crystal & case & method & remark & equilibrium trap charge state with E$_{F}$ at E$_{v}$ of Si [e] & q(E$_{F}$ = E$_{C}$), Si [e] \\
\hline
Si vacancy with added H near the interface of HfO2/SiO2 on Si(001) & 3.0 Å into the Si from interface 1, the upper (001) face of Si against SiO2 & HSE & one site in one model; shallow levels aren't counted & 1 & -1 \\